Simulation summary

CsGaCl₃ [Pm3̄m, No. 221] was studied in MACE-MPA-0 (machine-learned potential), where its min. optical phonon freq. at Γ (imag. as negative) equals -94.08 cm^-1.
C₆H₁₂N₂S₄ [P1̄, No. 2] was studied in r2SCAN+D3(BJ), where its min. optical phonon freq. at Γ (imag. as negative) equals 69.08 cm^-1.
Ca₃MgZn₂N₂Sb₂ [Pm, No. 6] was studied in PET-OMat-S (machine-learned potential), where its min. optical phonon freq. at Γ (imag. as negative) equals 40.61 cm^-1.
Hf₃TaCu₄ [P4/mmm, No. 123] was studied in MACE-MPA-0 (machine-learned potential), where its min. optical phonon freq. at Γ (imag. as negative) equals 56.34 cm^-1.
A 2D form of As₅P (biaxially strained in plane by +1.5%) was studied in MACE-MPA-0 (machine-learned potential), where its min. optical phonon freq. at Γ (imag. as negative) equals 23.43 cm^-1.
Fe7Si [I4/mmm] was studied in LDA, where its min. optical phonon freq. at Γ (imag. as negative) equals 184.9 cm^-1.
La3PdGa5 [P-62m] was studied in PET-OMat-S (machine-learned potential), where its min. optical phonon freq. at Γ (imag. as negative) equals 68.30 cm^-1.
Within LDA, CaFeIrGe2 [I-4m2] is found to have a min. optical phonon freq. at Γ (imag. as negative) of 110.8 cm^-1.